Within MS-PBEl, Cu<sub>2</sub>HgSnSe<sub>3</sub>Te in No. 8 ((010) biaxial strain, ε<sub>∥</sub> = -1.5%, ε<sub>⊥</sub> = 0) is found to have a calculated band gap of 0.0 eV.
Mg4RhNi in P4/mmm was studied in r2SCAN+SOC, where its calculated band gap equals 0.0 eV.